Computed values

rev-vdW-DF2 run on atomic Cl adsorbed on Si-terminated IrSi(011) (axes b < a < c) precovered with 5.1 F per nm², slab cell with a surface area of 1.57 nm² finished: d(Cl_ads–Ir_surf), shortest = 2.45 Å